DFT results

diamond cubic Si (space group Fd-3m), Se on Si's site next to Se on Si's site, charge +1, spin 1/2, about D3d symmetry, nucleus: Si with 3 Si at 2.32 to 2.35 Å and 1 Se at 2.40 Å, with the most spin, mean of 6 alike | HSE06 (remark: probably depends on the cell's size; sensitive to the k-mesh; the isotropic part lacks core polarization) | ²⁹Si A-tensor principal component of least magnitude: -8.75 MHz | ²⁹Si A-tensor principal component of second-largest magnitude: -8.80 MHz | largest-magnitude principal component of A(²⁹Si): -25.1 MHz